Computed values

Calculations on SiC (112̄0) [#194] (7.1 Å film) with PBE yield a work function of 5.3 eV. Experimentally, SiC (phase not stated) has a work function of 4.4 eV.